DFT results

According to MEAM (force field), Pd3Cu7 (C2/m) (-1.2% uniaxial strain along [001]) has a strain energy of 0.850 meV per atom and a uniaxial stress (tension positive) of -1.922 GPa. At the LDA level, orthorhombic silicon(IV) selenide (+3% biaxial strain in the (001) plane, other dimensions held) (remark: doubtful: it relaxed to a cell whose proportions differ from the given one's by over 8%) shows a strain energy of 2.457 meV per atom and a direction-averaged in-plane stress σip (positive for tension) of 0.693 GPa. According to MACE-MPA-0 (machine-learned potential), Y6WO12 (R-3) (+2% uniaxial strain along [0001], other dimensions held) has a strain energy of 4.017 meV per atom and a uniaxial stress (tension positive) of 4.443 GPa. According to SG4, In5P2Bi2Sb (C2) (+1.5% biaxial strain in the (001) plane, other dimensions held) has a strain energy of 4.499 meV per atom and a direction-averaged in-plane stress σip (positive for tension) of 1.490 GPa. At the SevenNet-l3i5 (machine-learned potential) level, rubidium cobalt oxide (RbCo3O6) (C2/m, monoclinic) (+2% biaxial strain in the (010) plane, other dimensions held) shows a strain energy of 3.944 meV per atom and a direction-averaged in-plane stress σip (positive for tension) of 2.223 GPa. At the SCAN+rVV10 level, As1 Bi1 K6 (P-6m2, hexagonal) (+0.5% biaxial strain in the (10-10) plane) shows a strain energy of 0.139 meV per atom and a direction-averaged in-plane stress σip (positive for tension) of 0.132 GPa. According to MACE-MPA-0 (machine-learned potential), intermetallic RuCoCuAl (P4mm, tetragonal) (+3% shear strain between [001] and [110]) has a strain energy of 4.379 meV per atom and a shear stress τ of 3.746 GPa. At the r²SCAN level, magnesium metasilicate (P2_1/c, monoclinic) (+3% biaxial strain in the (100) plane) shows a strain energy of 9.642 meV per atom and a direction-averaged in-plane stress σip (positive for tension) of 4.467 GPa. At the PET-OMat-S (machine-learned potential) level, calcium titanium lead oxide (CaTiPb2O6) (P4mm, tetragonal) (+1.5% biaxial strain in the (001) plane) (remark: doubtful: it relaxed to a cell whose proportions differ from the given one's by over 8%) shows a strain energy of 2.704 meV per atom and a direction-averaged in-plane stress σip (positive for tension) of 1.790 GPa. At the r²SCAN-L level, Sr2Zn3Al5 (P-4m2) (+1.5% biaxial strain in the (110) plane) shows a strain energy of 2.587 meV per atom and a direction-averaged in-plane stress σip (positive for tension) of 1.639 GPa. According to PBEsol, Lu5 S1 Se4 (I4/mmm, tetragonal) (-2% biaxial strain in the (001) plane) (remark: doubtful) has a strain energy of 11.09 meV per atom. According to PET-OMat-S (machine-learned potential), silver thioaluminate (P3m1, trigonal) (-0.5% uniaxial strain along [11-20]) (remark: doubtful: this method may have relaxed the cell to another structure than the given one) has a strain energy of -0.120 meV per atom and a uniaxial stress (tension positive) of -0.030 GPa. At the rigid-ion Morse (force field) level, Ge2 O7 Sr3 (I4/mmm, tetragonal) (-3% uniaxial strain along [110]) shows a strain energy of 9.158 meV per atom and a uniaxial stress (tension positive) of -8.172 GPa. At the Vashishta (force field) level, keatite (silicon(IV) oxide) (-3% uniaxial strain along [110]) shows a strain energy of 1.732 meV per atom and a uniaxial stress (tension positive) of -1.269 GPa. According to r²SCAN, plumbic oxide (Pnma, orthorhombic) (-0.75% biaxial strain in the (010) plane) has a strain energy of 1.062 meV per atom and a direction-averaged in-plane stress σip (positive for tension) of -1.416 GPa. At the PBEsol level, A15 trimolybdenum silicide (-4.5% uniaxial strain along [001]) shows a strain energy of 45.59 meV per atom and a uniaxial stress (tension positive) of -23.16 GPa.